DFT (PBEsol) run on C6GeSi5 (space group P-4m2, #115) finished: modulus of rigidity (Hill average) = 180.3 GPa, E_Hill = 422.8 GPa, C11 = 491.4 GPa, C12 = 22.34 GPa, C13 = 133.9 GPa
DFT (PBEsol) run on Ca3In3MgSr (space group R3m, #160), R3m ordering, 25% unlike pairs finished: density of states within about 0.4 eV of the Fermi energy = 0.541 states/eV per atom, E_rel (reference: R3m ordering, 50% unlike pairs) = 3.893 meV per atom
DFT (PBEsol) run on AlMo5 (space group Cmmm, #65) (remark: without LO-TO splitting) finished: top zone-centre optical mode = 322 1/cm
DFT (r2SCAN) run on Mg2Pb2SbPAs2 (space group P1) finished: lattice parameter a = 6.201 angstrom, b-axis lattice constant = 6.232 angstrom, cell length c = 12.44 angstrom, volumetric mass density = 5.290 g cm⁻³, mean nearest-neighbour distance = 2.635 angstrom
B1WC run on B4CCl6O (space group R3m, #160), at a pressure of 1 GPa finished: calculated smallest valence-to-conduction band gap at the same k-point = 5.358 eV
DFT (r2SCAN) run on Co7Ti (space group Fm-3m, #225) (remark: doubtful) finished: density of states within about 0.2 eV of the Fermi energy = 0.502 states/eV per atom, spin polarisation in the vicinity of the Fermi level = -66.94 %, largest local magnetic moment (spin contribution) = 1.993 μB
DFT (PBEsol) run on CdPb2SnTe4 (space group I4/mmm, #139) (remark: doubtful) finished: density of states within about 0.4 eV of the Fermi energy = 0.188 states/eV per atom
DFT (PBEsol) run on C4H24Cl2N8NiO8Se4 (space group P-1, #2) finished: largest local magnetic moment (spin contribution) = 1.507 μB